First-principles data

[r²SCAN] Li3CaTaO5 (P1): formation enthalpy = -2.76 eV atom⁻¹